Simulation summary

Within r²SCAN+rVV10, KOsBr$_6$ (C2/c) is found to have a mean atomic spin moment of osmium including its induced spin density of 3 μB.
Pa$_2$VO$_6$ (Pnnm) was studied in r²SCAN, where its mean atomic spin moment of vanadium including its induced spin density equals 3 μB.
Co$_2$Nb$_2$O$_7$ (C2/m) was studied in r²SCAN+U, where its mean atomic spin moment of cobalt including its induced spin density equals 3 μB.
AgMg$_5$O$_6$ (C2/m) was studied in r²SCAN, where its mean atomic spin moment of silver including its induced spin density equals 1 μB.
GdScS3 (Pnma) was studied in r²SCAN, where its mean atomic spin moment of gadolinium including its induced spin density equals 7 μB.
TaCrP (P$\bar{6}$2m) was studied in r²SCAN (remark: With all its spins parallel, the crystal lies 48 meV per spin above this order in r2SCAN, which is far less than in the model. So its spins don't follow the model, and none of these values can be relied on), where its mean atomic spin moment of chromium including its induced spin density equals 1.41 μB.
Within r²SCAN, Mg$_{14}$NiVO$_{16}$ (P4/mmm) is found to have a mean atomic spin moment of nickel including its induced spin density of 1.93 μB and a mean atomic spin moment of vanadium including its induced spin density of 2.96 μB.
Within r²SCAN+U, SrEuSi2N4 (I-4) is found to have a mean atomic spin moment of europium including its induced spin density of 7 μB.
Within r²SCAN+U+rVV10, MnInGaBr$_4$ (P2$_1$/m) is found to have a mean atomic spin moment of manganese including its induced spin density of 5 μB.
Within r²SCAN, CoV$_2$S$_4$ (C2/m) is found to have a mean atomic spin moment of cobalt including its induced spin density of 2.5 μB and a mean atomic spin moment of vanadium including its induced spin density of 1.75 μB.
MgNi2F6 (P-31m) was studied in r²SCAN+U, where its mean atomic spin moment of nickel including its induced spin density equals 2 μB.
Rb2MnTe2 (Ibam) was studied in r²SCAN, where its mean atomic spin moment of manganese including its induced spin density equals 4.88 μB.